Task: estimate the DFT-r2SCAN result for neutral interstitial beryllium (Be<sub>i</sub>) in BeHSbSr [P3m1, No. 156] (relative to the pure elements, supercell of 72 atoms).
Answer: formation energy E<sub>f</sub> 3.75 eV

Q: What does r2SCAN+D3(BJ) give for SeTa<sub>3</sub>Te<sub>5</sub> [Cm, No. 8]?
A: The D<sub>calc</sub> is 9.010 g/cm3, the average nearest-neighbor distance is 2.688 Å, the a is 14.78 Å, the unit-cell edge length b is 3.633 Å, the c-axis lattice parameter is 9.247 Å and the lattice parameter β (conventional cell) is 110.8 deg.